{"compound": "Rh(CH₂CHCH₂)₃* → Rh(CH₂CHCH₂)₂* + CH₂CHCH₂* on Rh(111) precovered with 10.2 O atoms/nm²", "system": "1.57 nm² surface supercell", "method": "RPBE//rev-vdW-DF2", "remark": "the path may rise further; any barrier to entering the layer is left out; only an estimate, as no saddle converged", "ETS − E(gas-phase reactant) [eV]": 0.65}
{"compound": "reaction Ru(C2H5)Cp(CO)2* → Ru(cyclo[CCHCHCHCH])(C2H5)(CO)2* + H* on Ru(0001) precovered with 1.9 (Cp) per nm²", "system": "1.59 nm² surface supercell", "method": "RPBE//rev-vdW-DF2", "ETS − E(gas-phase reactant) [eV]": 0.75, "ETS(covered) − ETS(clean), both relative to the gas phase [eV]": 0.60}
{"compound": "dissociation of adsorbed SiHBr₃ into adsorbed SiBr₃ and H on Mo(321)", "method": "r²SCAN+rVV10//rev-vdW-DF2", "remark": "the same calculation in rev-vdW-DF2 missed its lab check; it probably has a faster way to split; only an estimate, as no saddle converged; a reactant or product has no intact minimum", "ETS − E(gas-phase reactant) [eV]": -1.16}